Computed values

When HgAsO₃ in P-31m is calculated with r2SCAN+D4, the density is 6.89 g/cm^3 and the formation energy with respect to competing phases is -16 meV/atom.
We ran DFT (r2SCAN) on Rh5Sn3 in P63/mcm and found that its magnetic moment per atom is 0.0 μ_B/atom.
We ran hybrid DFT (HSE06) on Li2S in Pnma and found that its calculated Eg is 4.9 eV.
We ran DFT (r2SCAN) on Y2C3 in I-43d and found that its mean atomic volume is 14 Å³/atom.